DFT results

rVV10 run on WOCl4 (space group I4), +1% biaxial strain in the (001) plane, other dimensions held finished: computed smallest direct gap = 1.905 eV
r2SCAN+SOC run on InScSr (space group P4/nmm, tetragonal) finished: ΔEf = -0.45 eV per atom
hybrid DFT (HSE06) run on ScTlF₆ (space group R3̄, rhombohedral), pressurized to 5 GPa finished: volume per atom = 13.5 Å³/atom
DFT (r2SCAN) run on Fe₂Pb₂OS₂F₂ (space group I4/mmm, tetragonal), (001)-plane biaxial strain: -2% finished: perpendicular strain ε⊥ along the (001) normal = 2.289 %
hybrid DFT (HSE06) run on Zr3S5Te (space group P31m) finished: reciprocal of the direction-averaged inverse hole effective mass = 0.755 mₑ
DFT-PBEsol run on InAlZn2 (space group P4/mmm), on the lattice of InAlSn2 finished: near-Fermi-level density of states (DOS, window half-width ≈ 0.2 eV) = 0.442 states/eV per atom, average vF = 10.78 10⁵ m/s, intraband plasma frequency ωp (isotropic average) = 9.152 eV, bare in-plane plasma frequency ωp,ab = 9.605 eV, ħω_p,c = 8.173 eV, (ρλ)_avg over directions = 7.628 10⁻¹⁶ Ω m²
M11-L run on BiNaF₄ (space group P4/mmm, tetragonal) finished: reciprocal of the direction-averaged inverse hole effective mass = 5.682 mₑ
r2SCAN+SOC run on SnAg₂BeTe₄ (space group I4̄, tetragonal) (remark: doubtful: it includes the strain energy of another functional's geometry) finished: ΔEf = -0.24 eV per atom
DFT (LDA) run on RhMnTiSi (space group F4̄3m, cubic) (remark: doubtful: the gap is so narrow that the bands may be inverted) finished: CBM effective mass = 0.52 mₑ
DFT-PBEsol run on ordered Mg₀.₅Cd₀.₅GeP₂ (space group I4̄, tetragonal) finished: reciprocal of the direction-averaged inverse hole effective mass = 0.244 mₑ, arithmetic mean of the Voigt and Reuss shear moduli = 33.48 GPa, modulus of elasticity (Hill average) = 86.80 GPa, single-crystal elastic constant C11 = 106.3 GPa, single-crystal elastic constant C12 = 54.44 GPa
DFT-PBEsol run on MnFe (space group P-6m2) finished: Debye temperature ΘD from the average sound velocity = 684.5 K
LAK run on Pt₃Ge₂ (space group Cmcm, orthorhombic) (remark: doubtful: it includes the strain energy of another functional's geometry) finished: ΔEf = -0.40 eV per atom